1. Nb3W2Mo2 [P-1, #2]: r²SCAN resistivity–mean free path product along the worst axis 9.03 ×10⁻¹⁶ Ω m²
2. Ta4Nb4Au [I4/mmm]: r²SCAN resistivity–mean free path product along the worst axis 13.2 ×10⁻¹⁶ Ω m²
3. FeNiP6 [C2/m, #12]: r²SCAN resistivity–mean free path product along the worst axis 508 ×10⁻¹⁶ Ω m²
4. Mg2Pd3Ag [Cmmm, #65]: r²SCAN resistivity–mean free path product along the worst axis 15.5 ×10⁻¹⁶ Ω m²